PBEsol gives SnSiO$_4$ in P312, #149 ((0001)-plane biaxial strain: +1.5%) (remark: doubtful) a hole mass (harmonic mean over directions) of 4.215 m_e.
r2SCAN predicts that monoclinic Rb$_{2}$LiI$_{3}$Br$_{6}$ in C2/m (remark: doubtful) has a hole mass (harmonic mean over directions) of 1.765 m_e.
PBEsol gives VGa$_3$O$_7$ in R3m, #160 a hole mass (harmonic mean over directions) of 2.029 m_e.
GLLB-SC predicts that a sheet of SnS2 (+1.2% biaxial strain in its plane) has a hole mass (harmonic mean over directions) of 0.530 m_e.
N12 predicts that C$_6$H$_7$N$_3$O$_3$ in P2$_1$/c, #14 ((001)-plane biaxial strain: -0.8%) (remark: doubtful) has a hole mass (harmonic mean over directions) of 5.926 m_e.
WC predicts that Sr3HfTiO7 in I4mm has a hole mass (harmonic mean over directions) of 1.397 m_e.
HLE16 gives Zn$_2$Mg$_2$HgSTe$_4$ in P1, #1 a hole mass (harmonic mean over directions) of 0.524 m_e.
MN15-L predicts that C$_4$H$_4$O$_2$ in P$\bar{1}$, #2 (under 2 GPa) (remark: doubtful) has a hole mass (harmonic mean over directions) of 2.682 m_e.
r2SCAN gives fergusonite NbLaO$_4$ (remark: doubtful) a hole mass (harmonic mean over directions) of 1.850 m_e.
PBEsol predicts that GaSnF$_5$ in C2/c, #15 (remark: doubtful) has a hole mass (harmonic mean over directions) of 3.213 m_e.
r2SCAN+rVV10 gives ReVMo$_2$S$_8$ in Imm2, #44 ((010)-plane biaxial strain: -1.2%) a hole mass (harmonic mean over directions) of 0.908 m_e.
r2SCAN+D3(BJ) gives C$_5$FeO$_5$ in C2/c, #15 ((001)-plane biaxial strain: +1%) (remark: doubtful) a hole mass (harmonic mean over directions) of 6.702 m_e.
WC gives K2NiF4-type SnBa$_2$O$_4$ (under 3 GPa) a hole mass (harmonic mean over directions) of 1.656 m_e.
optB88-vdW predicts that BAl$_3$P$_2$As$_2$ in Cmm2, #35 has a hole mass (harmonic mean over directions) of 0.339 m_e.
rev-vdW-DF2 gives AuNCO in R$\bar{3}$, #148 (remark: doubtful) a hole mass (harmonic mean over directions) of 4.216 m_e.
PBEsol gives PdTl$_2$F$_3$Br in Amm2, #38 a hole mass (harmonic mean over directions) of 0.869 m_e.
GLLB-SC predicts that FeGa3 in P42/mnm (+2.25% shear strain between [100] and [001]) has a hole mass (harmonic mean over directions) of 0.842 m_e.
LDA gives SnK$_2$MgS$_4$ in P$\bar{4}$2m, #111 (remark: doubtful) a hole mass (harmonic mean over directions) of 1.742 m_e.
r2SCAN predicts that Na$_2$PbGeO$_4$ in I222, #23 has a hole mass (harmonic mean over directions) of 1.272 m_e.
PBEsol predicts that AlSc$_3$Se$_3$S$_3$ in R3, #146 has a hole mass (harmonic mean over directions) of 0.427 m_e.
PBEsol gives Li$_3$NaK$_8$Sb$_4$ in Imm2, #44 a hole mass (harmonic mean over directions) of 0.632 m_e.
AK13 gives Mg$_2$Ge$_2$BiSb$_3$ in C2, #5 a hole mass (harmonic mean over directions) of 0.163 m_e.
r2SCAN-L gives IrZrLiSi in F$\bar{4}$3m, #216 a hole mass (harmonic mean over directions) of 0.703 m_e.
PBEsol predicts that MgGeO$_3$ in R3, #146 ((0001)-plane biaxial strain: -1.2%) (remark: doubtful) has a hole mass (harmonic mean over directions) of 2.384 m_e.
PBEsol predicts that Sr3ZrTi2O9 in P-3m1 (remark: doubtful) has a hole mass (harmonic mean over directions) of 1.166 m_e.
GAM predicts that GeClBr in C2/m, #12 (remark: doubtful) has a hole mass (harmonic mean over directions) of 2.050 m_e.
WC gives TaKSe$_2$ in P6$_3$/mmc, #194 a hole mass (harmonic mean over directions) of 0.548 m_e.
rVV10 predicts that C$_{28}$H$_{12}$F$_4$N$_4$O$_2$S$_2$ in P$\bar{1}$, #2 (remark: doubtful: two programs disagree under rVV10) has a hole mass (harmonic mean over directions) of 1.375 m_e.
GFN1-xTB (tight binding) gives 21R-SiC (under 2 GPa) a hole mass (harmonic mean over directions) of 0.889 m_e. Experimentally, SiC (6H, P63mc) at ambient pressure has a hole mass of 1 m_e.
r2SCAN+D3(BJ) gives Au$_3$Rb$_2$CsSb$_2$ in R$\bar{3}$m, #166 a hole mass (harmonic mean over directions) of 0.454 m_e and a median energy of the optical transitions of 3.211 eV.
PBEsol predicts that CoAuNa$_2$O$_4$ in Pm, #6 ((100)-plane biaxial strain: -1%) (remark: doubtful) has a hole mass (harmonic mean over directions) of 4.126 m_e.
GAM predicts that C$_{16}$H$_{10}$ZnN$_4$O$_2$ in P$\bar{1}$, #2 (uniaxially strained by -2.4% along [100]) has a hole mass (harmonic mean over directions) of 2.785 m_e.